{"compound": "the reaction CH3C(CH)C(CH2)CH3* + O* → CH3C(C)C(CH2)CH3* + OH* on Ru(0001)", "method": "rev-vdW-DF2", "remark": "not checked against measurements", "reaction energy (each species adsorbed separately) [eV]": 0.40}
{"compound": "amorphous TiO2 surface with an OH density of 4.1 nm⁻²", "system": "reaction [C5H5N]H* + Hf(NMe2)4 → [C5H5N]Hf(NMe2)3* + HNMe2 (Hf(NMe2)4 = tetrakis(dimethylamido)hafnium) at a full inhibitor layer of pyridine (bound by pyridine + H* → C5H6N*; 1.4 per nm²), cell footprint 1.46 nm²", "method": "r2SCAN+rVV10", "remark": "not checked against measurements; one patch of a glass that a learned potential made; the reference layer relaxed to a lower form", "reaction energy (from the separated reactants to the adsorbed products) [eV]": -1.88, "reaction energy (from the separated reactants to the separated products) [eV]": -1.43}
{"compound": "decomposition of surface-bound CHNH to surface-bound HCN and hydrogen adatom on Mo(110)", "method": "RPBE//rev-vdW-DF2", "remark": "not checked against measurements", "reaction energy (each species adsorbed separately) [eV]": -0.64}
{"compound": "elementary step CH2CHCH2* → CH2CHCH* + H* on the Ni-terminated (100) surface of δ-Ni2Si (axes b < a < c)", "method": "RPBE//rev-vdW-DF2", "remark": "not checked against measurements", "reaction energy (each species adsorbed separately) [eV]": 0.73}
{"compound": "the reaction CHCHCH* → C2H2* + CH* on N/Ti-terminated TiN(100)", "method": "RPBE//rev-vdW-DF2", "remark": "not checked against measurements", "reaction energy (each species adsorbed separately) [eV]": 1.94}
{"compound": "amorphous SiO2 surface with an OH density of 4.1 nm⁻²", "system": "reaction O-H* + HfCp(NMe2)3 → O-Hf(C5H5)(NMe2)2* + HNMe2 (HfCp(NMe2)3 = (cyclopentadienyl)tris(dimethylamido)hafnium) at a full inhibitor layer of trimethoxy(propyl)silane (bound by Si(nPr)(OMe)3 + H* → SiC5H13O2* + CH4O; 2.8 per nm²), cell footprint 1.45 nm²", "method": "optB88-vdW//r2SCAN+rVV10", "remark": "not checked against measurements; a spectator ligand has slipped on or left its metal; one patch of a glass that a learned potential made; the slab has a lower form", "reaction energy (from the separated reactants to the adsorbed products) [eV]": 2.06}
{"compound": "(0001) LaF3 surface", "system": "ligand transfer F* + SiCl4 → Cl* + SiFCl3, which hands Cl to a top La atom (originally bonded to 9 F; already with 2 Cl in place of as many F), simulation cell with a 1.33 nm² cross-section parallel to the surface", "method": "RPBE//r2SCAN+rVV10", "remark": "not checked against measurements; other bonds change too", "reaction energy (from the separated reactants to the separated products) [eV]": -0.30, "reaction energy (from the separated reactants to the adsorbed products, before desorption) [eV]": -0.04, "desorption energy of the gaseous product [eV]": -0.26}
{"compound": "loss of one Br atom from adsorbed SiBrI to the surface, forming SiI* and Br*, on Si-terminated NbSi2(10-12)", "method": "RPBE//rev-vdW-DF2", "remark": "not checked against measurements; a pose with a barely broken bond is lower", "reaction energy (each species adsorbed separately) [eV]": -0.88}
{"compound": "Si(110) surface with all other surface sites capped by H", "system": "reaction BCl3(g) → BCl2* + Cl* (dissociative adsorption) at two top atoms that surface each other across a trough (bare Si and bare Si), cell cross-section 1.25 nm² parallel to the surface", "method": "r2SCAN+rVV10", "remark": "not checked against measurements", "reaction energy (from the separated reactants to the product) [eV]": -2.32}
{"compound": "clean Cu(111)", "system": "reaction HfCp(NMe2)3 → C11H22HfN3* + H* (by C-H scission; HfCp(NMe2)3 = (cyclopentadienyl)tris(dimethylamido)hafnium) at a full inhibitor layer of acetylacetone (enol) (bound by Hacac → C5H7O2* + ½ H2; 2.7 per nm²), cell footprint 1.48 nm²", "method": "rev-vdW-DF2//r2SCAN+rVV10", "remark": "not checked against measurements; a product has no bond to the surface, and might desorb; the inhibitors move aside, over an unknown barrier", "reaction energy (from the separated reactants to the adsorbed products) [eV]": 0.44}
{"compound": "NH2/NH-terminated amorphous Si3N4 (4.3 NH2/nm², 4.3 NH/nm²)", "system": "reaction BuCCH → C6H9* + H* (by C-H scission, opening one of the surface's Si-N bonds; BuCCH = 1-hexyne), cell footprint 1.16 nm²", "method": "r2SCAN+rVV10", "remark": "not checked against measurements; its edge-sharing tetrahedra may be unusually reactive; one patch of a glass that a learned potential made; the slab has a lower form", "reaction energy (from the separated reactants to the adsorbed products) [eV]": -0.55}
{"compound": "decomposition of surface-bound CH2CCCH2CHC to surface-bound CH2CCCHCHC and hydrogen adatom on Ir(211)", "method": "optB88-vdW//rev-vdW-DF2", "remark": "not checked against measurements", "reaction energy (each species adsorbed separately) [eV]": -0.21}
{"compound": "clean W(110)", "system": "reaction WCl5 → WCl4* + Cl* at a full inhibitor layer of acetylacetone (enol) (bound by Hacac → C5H7O2* + ½ H2; 2.7 per nm²), cell footprint 1.48 nm²", "method": "rev-vdW-DF2//r2SCAN+rVV10", "remark": "not checked against measurements", "reaction energy (from the separated reactants to the adsorbed products) [eV]": -0.36}
{"compound": "the reaction chain-C6* → 2 CCC* on Si-terminated Mo3Si(110)", "system": "chain-C6: a chain of bare carbon atoms", "method": "r2SCAN+rVV10//rev-vdW-DF2", "remark": "not checked against measurements", "reaction energy (each species adsorbed separately) [eV]": 0.73}
{"compound": "amorphous HfO2 surface with an OH density of 6.7 nm⁻²", "system": "reaction O-H* + SiMe2(NMe2)2 → O-SiMe2(NMe2)* + HNMe2 (SiMe2(NMe2)2 = bis(dimethylamino)dimethylsilane), cell footprint 1.19 nm²", "method": "optB88-vdW//r2SCAN+rVV10", "remark": "not checked against measurements; one patch of a glass that a learned potential made; other bonds change too", "reaction energy (from the separated reactants to the separated products) [eV]": -0.86, "desorption energy of the gaseous product [eV]": 0.63}
{"compound": "Co(0001) at a terrace loading of 1.2 Cl/nm²", "system": "etch step *Co + *Cl → CoCl(g) (the Co is an adatom, and takes Cl from the terrace), simulation cell with a 0.84 nm² cross-section parallel to the surface", "method": "RPBE//r2SCAN+rVV10", "remark": "not checked against measurements", "reaction energy (to the adsorbed products, before desorption) [eV]": 0.15}
{"compound": "reaction ring-C6* → chain-C6* on Al/Sc-terminated Al3Sc(111)", "system": "chain-C6: a chain of bare carbon atoms, ring-C6: a ring of bare carbon atoms", "method": "rev-vdW-DF2", "remark": "not checked against measurements", "reaction energy (each species adsorbed separately) [eV]": 0.76}
{"compound": "reaction Cu(cyclo[CH2CH2CHCHCH2CHCHCH])* → Cu* + cyclo[CH2CH2CHCHCH2CHCHCH]* on Al-terminated θ-CuAl2(001)", "method": "rev-vdW-DF2", "remark": "this method puts whole depositions too far uphill; the surface itself rearranges", "reaction energy (each species adsorbed separately) [eV]": 0.14}
{"compound": "Si0.5Ge0.5(100)-(2×1), with one H on each dimer atom", "system": "reaction Si-H* + SiH2Cl2 → Si-Cl* + SiH3Cl, 1.22 nm² cell", "method": "ωB97M-V//r2SCAN+rVV10", "remark": "not checked against measurements; one random arrangement of the alloy", "reaction energy (from the separated reactants to the adsorbed products) [eV]": -0.31, "reaction energy (from the separated reactants to the separated products) [eV]": 0.00, "desorption energy of the gaseous product [eV]": 0.31}
{"compound": "reaction Rh(EtCp)* → Rh(cyclo[C(CHCH3)CHCHCHCH])* + H* on Rh(211)", "method": "optB88-vdW//rev-vdW-DF2", "remark": "this method puts whole depositions too far uphill", "reaction energy (each species adsorbed separately) [eV]": -0.27}